Calculated properties

Pb3Ir3O11 [No. 201] (NSP calculation) was studied in r2SCAN meta-GGA, where its density equals 10.57 g/cm³, its cohesive energy equals 4.58 eV/atom and its states at Fermi level equals 0.676 per eV per atom.

YSc7C6 [No. 146] was studied in r2SCAN+rVV10, where its density equals 4.10 g/cm³, its energy above competing phases equals 28 meV/atom and its cohesive energy equals 6.34 eV/atom.

CsLiO [No. 64] was studied in r2SCAN+rVV10, where its density equals 4.46 g/cm³, its energy above competing phases equals 25 meV/atom and its cohesive energy equals 3.32 eV/atom.

Within r2SCAN+rVV10, Li6ZnGeSi2Te2Se8 [No. 5] is found to have a density of 3.92 g/cm³, an energy above competing phases of 33 meV/atom and a cohesive energy of 3.47 eV/atom.

Within SCAN, Cu3O [P-31m] is found to have a density of 8.07 g/cm³ and a states at Fermi level of 0.21 per eV per atom.

Within r2SCAN+rVV10, YNiAl2 [No. 63] is found to have a density of 4.76 g/cm³, an energy above competing phases of -40 meV/atom, a cohesive energy of 4.86 eV/atom and a states at Fermi level of 0.38 per eV per atom.

ZrGeO4 [I41/a] was studied in r2SCAN meta-GGA, where its density equals 6.00 g/cm³, its energy above competing phases equals -12 meV/atom and its cohesive energy equals 6.26 eV/atom.

Within r2SCAN meta-GGA, Y4RhPd15 [P4/mmm] is found to have a density of 10.23 g/cm³, an energy above competing phases of 43 meV/atom, a cohesive energy of 4.84 eV/atom and a states at Fermi level of 0.62 per eV per atom.

Within r2SCAN meta-GGA, Pd2Hg2Al [Cmmm] is found to have a density of 12.14 g/cm³, a cohesive energy of 3.01 eV/atom and a states at Fermi level of 0.309 per eV per atom.

Within r2SCAN meta-GGA, LuB3C3 [No. 193] is found to have a density of 5.28 g/cm³, an energy above competing phases of 53 meV/atom, a cohesive energy of 6.88 eV/atom and a states at Fermi level of 0.01 per eV per atom.

Within r2SCAN+rVV10, Pd31Se6 [No. 35] is found to have a density of 10.10 g/cm³, an energy above competing phases of 55 meV/atom, a cohesive energy of 4.25 eV/atom and a states at Fermi level of 1.28 per eV per atom.

Sc3ThZrCN4 [No. 11] was studied in r2SCAN meta-GGA, where its density equals 6.64 g/cm³, its energy above competing phases equals 95 meV/atom, its cohesive energy equals 6.81 eV/atom and its states at Fermi level equals 0.14 per eV per atom.

Within r2SCAN+rVV10, Bi12MoSb11Te36 [No. 1] is found to have a density of 7.00 g/cm³, an energy above competing phases of 16 meV/atom, a cohesive energy of 2.82 eV/atom and a states at Fermi level of 0.00 per eV per atom.

Within r2SCAN meta-GGA, Ni2CuAl3 [No. 164] is found to have a density of 6.00 g/cm³, an energy above competing phases of 10 meV/atom, a cohesive energy of 4.54 eV/atom and a states at Fermi level of 0.25 per eV per atom.

NaBS2 [No. 122] was studied in r2SCAN meta-GGA, where its density equals 2.46 g/cm³ and its cohesive energy equals 4.13 eV/atom.

Within r2SCAN+rVV10, Ti2GeSe [No. 51] is found to have a density of 5.80 g/cm³, an energy above competing phases of 125 meV/atom, a cohesive energy of 5.05 eV/atom and a states at Fermi level of 0.55 per eV per atom.